* ZnHg3SeSTe2 (Amm2, no. 38): DFT (r2SCAN) energy of formation -0.31 eV per atom
* Pb2Lu2O7 (Fd-3m, no. 227): optB88-vdW (remark: doubtful: it includes the strain energy of another functional's geometry) energy of formation -2.32 eV per atom